Crystal, Symmetry, Theory, Remark, Mixing energy relative to Ga3BP4 and In3BP4 in the Pmm2 structure [meV per atom]
InGa2BP4, Pm, r2SCANh, doubtful: it includes the strain energy of another functional's geometry, 25.97